DFT results

r²SCAN+rVV10 in VASP gives AlMe3 adsorbed on a free monolayer of h-BN (molecularly adsorbed at 0.74 per nm²) (remark: not checked against measurements) an energy of adsorption from one-half of an isolated hexamethyldialuminum molecule of -0.03 eV.
ωB97M-V//r²SCAN+rVV10 gives AlMe3 adsorbed on bare hexagonal La2O3(0001) (molecularly adsorbed at 0.83 per nm²) (remark: not checked against measurements) an energy of adsorption from one-half of an isolated hexamethyldialuminum molecule of -2.08 eV.
rev-vdW-DF2 gives AlCl3 on H-precovered Co(0001) at one monolayer, H in fcc hollows (molecularly adsorbed at 1.19 per nm²) (remark: not checked against measurements) an adsorption energy with respect to 1/2 Al2Cl6(g) of 0.13 eV.
BEEF-vdW on rescaled rev-vdW-DF2 geometries gives atomic S on the Si-terminated tetragonal MoSi2(112) surface (1.2 S atoms/nm², most stable site) (remark: the same calculation in rev-vdW-DF2 missed its lab check on pure metals) a ΔE_S = E(S*) − E(*) − [E(H2S, gas) − E(H2, gas)] of -1.26 eV.
r²SCAN+rVV10 predicts that AlMe2Cl adsorbed on GaAs(100)-(2×2), ending in As-S pairs (molecularly adsorbed at 0.78 per nm²) (remark: not checked against measurements) has a ΔE_ads relative to ½ [Al(CH3)2Cl]2(g) of -0.53 eV.
RPBE on rescaled rev-vdW-DF2 geometries gives atomic C on the Al-terminated θ-CuAl2(001) surface (1.4 C atoms/nm², most stable site) (remark: the same calculation in rev-vdW-DF2 missed its lab check on pure metals) an adsorption energy E_ads of C referenced to CH4(g) − 2 H2(g) (negative when exothermic) of 2.40 eV.
rev-vdW-DF2//r²SCAN+rVV10 predicts that AlCl3 on the fluorinated α-Al2O3 (0001) face with 5.1 on-top F and 5.1 bridging F per square nanometre (molecularly adsorbed at 0.73 per nm²) (remark: not checked against measurements) has an adsorption energy with respect to 1/2 Al2Cl6(g) of -0.72 eV.
ωB97M-V//r²SCAN+rVV10 gives AlMe3 adsorbed on bare InAs(110) (molecularly adsorbed at 0.64 per nm²) (remark: the same calculation in r2SCAN+rVV10 missed its lab check) an energy of adsorption from one-half of an isolated hexamethyldialuminum molecule of -0.73 eV.